Computed values

| Crystal | Space group | Theory | net spin moment [μ_B/atom] |
|---|---|---|---|
| Zn(NH3)CN2 | Fdd2 | r²SCAN+rVV10 | 0.00 |